Calculated properties

Ni2Ag3 (Immm), on the lattice of Ni2Cu3 by HSE06 -> calculated band gap 0.0 eV